{"formula": "unpassivated, adsorbate-free Si(001) surface, 2×1", "case": "reaction AsH3(g) → AsH2* + H* (dissociative adsorption) at neighbouring atoms of two dimers in one row (bare Ge and bare Ge), surface supercell of 2.36 nm²", "xc": "r2SCAN+rVV10", "remark": "a state with two lone dangling bonds may have a lower, spin-polarized form", "length of the newly formed As-Ge bond in the product [Å]": 2.44, "length of the newly formed H-Ge bond in the product [Å]": 1.53}
{"formula": "non-symmetric 81° grain boundary on (-5 -3 -2)_1/(1 -3 6)_2 in RhSi of the MnP type", "xc": "DFT (PBEsol)", "remark": "not checked against measurements", "excess energy of the grain boundary per unit area [J/m²]": 1.29}
{"formula": "adsorbate-free Si(100) with buckled Si-Si dimers in a p(2×2) arrangement", "case": "F atom (bonded to Si of the surface; F-surface Si 1.60 Å) of reacted NF3 (split into N (on Si) and 3 × F (on Si)), surface coverage 0.85 nm⁻²", "xc": "HSE06 ΔSCF on r2SCAN+rVV10 geometries", "remark": "not checked against measurements; other products may be lower", "F 1s XPS chemical shift referenced to the F atom bonded to N in the free NF3 molecule [eV]": -4.51}
{"formula": "6-atom Sb cluster on TiN(111) capped by 1 ML NH occupying the N sites of the following layer", "case": "most stable flat-lying geometry", "xc": "r2SCAN+rVV10", "remark": "the flat form may be barely stable, or a saddle; an idealized termination; the flat form isn't level", "minimum intra-cluster Sb-Sb bond length [Å]": 2.67, "shortest distance to a surface H atom [Å]": 2.62, "cluster net charge from Bader analysis [e]": -0.37, "sum of the Hirshfeld spin moments of the cluster atoms [Bohr magnetons]": 0.4, "E_adh, frozen free-cluster reference (positive = bound) [eV]": 1.68}
{"formula": "thermally activated (plasma-free) ALD of TaSi2 on TaSi2(10-12) with Si termination, half-cycles in the order Ta(CH3O)5, SiH3N(CH3)2", "case": "doses: 10 Pa for 2 s then 100 Pa for 10 s, with 5 s purges", "xc": "a mean-field microkinetic model on RPBE//rev-vdW-DF2 (worse than guessing on published processes)", "remark": "this model missed its lab check; growth from the precursor alone may be false; the model has no sink for the precursor's carbon, so any that stays limits growth; saturation is unsure, as dense layers rebuild the surface; no growth of TaSi2; that may be false, as this functional puts deposition too far uphill", "net areal density of Si atoms added per cycle at 100 °C [atoms/nm²]": 0.00, "net areal density of Ta atoms added per cycle at 100 °C [atoms/nm²]": 0.00, "net areal density of Si atoms added per cycle at 200 °C [atoms/nm²]": 0.00, "net areal density of Ta atoms added per cycle at 200 °C [atoms/nm²]": 0.00, "net areal density of Si atoms added per cycle at 300 °C [atoms/nm²]": 0.00, "net areal density of Ta atoms added per cycle at 300 °C [atoms/nm²]": 0.00}
{"formula": "O vacancy holding two H in amorphous In-Ga-Zn oxide (In:Ga:Zn = 1:4:1)", "xc": "HISS", "remark": "a learned potential made the glass; not checked against measurements", "σ of the lowest single-hop E_m over sites (H transfer from metal to metal, charge 0) [eV]": 0.35, "site-to-site variation (1σ) in the lowest single-hop activation barrier for 2 metal–H → metal–H + hydroxyl with net charge 0 [eV]": 0.52, "std. dev. over sites of the lowest activation energy E_a for forming H2 from two metal–hydrogen bonds in one step (charge 0) [eV]": 0.19}
{"formula": "H2 molecule at an interstitial site in amorphous InGaZnO with an In:Ga:Zn ratio of 2:2:1", "case": "void-adjacent site average, E_F = E_CBM, vs. H2(g)", "xc": "HSE06 (relaxed in HSE06)", "remark": "a learned potential made the glass; not checked against measurements", "E_form (molecular H2, charge 0) [eV]": 0.21}
{"formula": "Al-doped wurtzite Zn0.67Mg0.33O with Al on 12.5% of cation sites and charge-compensating vacancies on 6.25% of cation sites", "case": "stress-free, Zn23Mg16Al6O48 SQS supercell, one configuration", "xc": "r2SCAN+rVV10", "volume/cation [Å3]": 22.86, "ratio of lattice constants c/a": 1.577, "u_avg (wurtzite internal parameter)": 0.3899}
{"formula": "amorphous InGaZnO4 (cooled at 3 K/ps)", "case": "O atom (bonded to 1 In and 3 Ga; to 1 In and 2 Ga without the defect; 2.88 Å from the defect) at interstitial H (charge -1; as a hydroxyl; nearest metals In at 2.3 Å, Ga at 2.5 Å, In at 2.5 Å, Ga at 2.8 Å and Zn at 3.0 Å)", "xc": "LAK on r2SCAN geometries", "remark": "such values missed their lab check; a learned potential made the glass; metals trap two of the electrons, and in HSE06 such forms are almost never as stable as charge +1", "electric quadrupole coupling constant C_Q of the O-17 nucleus [MHz]": 1.71}
{"formula": "hydroxylated (-111) surface of monoclinic ZrO2 with 4.5 bridging OH groups per nm²", "case": "surface Zr atom (bonded to 6 O; 1.3 Å below the adsorbate-free surface's top heavy atom) beside reacted Cl2 (split into Cl (on Zr) and ClHO (with OH from the slab, on Zr)), surface coverage 0.75 nm⁻²", "xc": "PBEsol ΔSCF on r2SCAN+rVV10 geometries", "remark": "its lab check passed, but had no case like this; its calibration, in a metal, may not carry over; other products may be lower; less sure for a transition metal in a compound", "Zr 3d5/2 BE (vs. E_vac of the adsorbate-free surface, one-point calibration to experiment) [eV]": 186.15}
{"formula": "trisilylamine adsorbed on bare cubic TaN(100), distorted", "case": "intact molecule, surface coverage 0.65 nm^-2", "xc": "r2SCAN+rVV10", "remark": "the thin slab distorts; the surface is metastable, as it has a lower form; at best metastable, as a reacted form is lower in r2SCAN+rVV10; a bond of the surface opens", "shortest interfacial N-Ta bond, adsorbate N to substrate Ta [Å]": 2.31, "shortest interfacial H-Ta bond, adsorbate H to substrate Ta [Å]": 1.91, "shortest interfacial Si-N bond, adsorbate Si to substrate N [Å]": 1.76, "maximum change in Si–H bond length upon adsorption [Å]": 0.244, "maximum change in Si–N bond length upon adsorption [Å]": 0.170}
{"formula": "isolated neutral H–V atom pair", "case": "lowest electronic state found, classical scattering, repulsive part of the potential, vs. center-of-mass energy", "xc": "scalar-relativistic r2SCAN", "remark": "not checked against measurements", "momentum-transport cross section for collisions at 100 eV [Å²]": 0.786, "momentum-transport cross section for collisions at 300 eV [Å²]": 0.355, "momentum-transport cross section for collisions at 1000 eV [Å²]": 0.113, "momentum-transport cross section for collisions at 3000 eV [Å²]": 0.0309}
{"formula": "Ru(C2H4)Cl(CO)3 adsorbed on Ru(0001)", "xc": "rev-vdW-DF2", "remark": "a ligand is bound by another atom than usual; some starts fell apart, so it may be short-lived", "adsorbate net charge from Bader charge analysis [e]": -1.27, "change in work function due to adsorption of one adsorbate per 1.59 nm² [eV]": -0.13, "largest harmonic frequency of the adsorbed species [cm^-1]": 3148}
{"formula": "wurtzite AlN", "sg": "P63mc", "case": "B on Al's site next to Mg on Al's site, in its lowest form at each charge", "xc": "hybrid DFT (HSE06)", "remark": "its two charges lie on unlike sites or axes; not checked against measurements", "thermodynamic transition level ε(0/-1) relative to the valence band maximum at a hydrostatic volumetric strain of -1.5% [eV]": 1.212, "thermodynamic transition level ε(0/-1) relative to the valence band maximum at a hydrostatic volumetric strain of +1.5% [eV]": 1.443, "(0/-1) charge transition level above the VBM at -2% biaxial strain in the (001) plane [eV]": 1.261, "(0/-1) charge transition level above the VBM at +2% biaxial strain in the (001) plane [eV]": 1.410, "defect level E(0/-1) − E_v in the most stable orientation, uniaxially stressed along [100] to -1% strain [eV]": 1.370, "defect level E(0/-1) − E_v in the most stable orientation, uniaxially stressed along [100] to +1% strain [eV]": 1.359}
{"formula": "wz-Ga0.75Sc0.25N with a cation-site Gd concentration of 8.33%", "case": "stress-free, Ga32Sc12Gd4N48 SQS supercell, one configuration, monodomain", "xc": "DFT (PBEsol)", "remark": "not checked against measurements", "piezoelectric stress coefficient e33 [C m⁻²]": 1.88, "piezoelectric stress coefficient e31 [C m⁻²]": -0.54, "piezoelectric stress coefficient e15 [C m⁻²]": -0.28, "piezoelectric modulus e31,f of a laterally clamped film [C m⁻²]": -1.55}
{"formula": "layered hexagonal (held flat) AlN with Ge on 6.25% of the cation sites and compensating vacancies on 2.08% of the cation sites", "case": "stress-free, one quasi-random Al44Ge3N48 cell", "xc": "DFT (r2SCAN)", "remark": "not checked against measurements", "a lattice parameter [Å]": 3.292, "c [Å]": 4.168}